ordered Mo0.5W0.5Si0.5Ge1.5 in No. 38, superlattice period 1 + 1
functional: r2SCAN meta-GGA
V/N: 14.6 Å³ per atom

Mg2HgAs2 in No. 156
functional: DFT (PBEsol)
V/N: 21.5 Å³ per atom